Calculated properties

Q: What does RPBE//r2SCAN+rVV10 give for the etch reaction SnF4(s) + 2 NMe3(g) → SnF4(NMe3)2(g) of SnF4(s) (space group I4/mmm) (remark: only r2SCAN+rVV10 has a lab check's verdict)?
A: The overall reaction energy per atom removed is -1.21 eV.